Computed values

Nb2MoCu (space group P4/mmm); r²SCAN; E_f: 0.01 eV atom⁻¹
V2O5 (space group Cmcm); r2SCAN+rVV10; density of states effective mass of holes: 17 m_0; valence-band effective DOS at room temperature: 1.7e+21 cm^-3; E(VB) − E(VB−1): 0.00 eV